DFT results

With r2SCAN meta-GGA, we obtain for Al3B3As4Sb2 (P3m1) ((0001)-plane biaxial strain: -1.5%) an energy relative to the unstrained structure of 5.266 meV/atom and a mean in-plane stress σ_∥ (positive = tensile) of -2.876 GPa. With DFT-LDA, we obtain for ScBrI2 (C2/m) (at 6 GPa) a calculated E_g (direct) of 0.700 eV.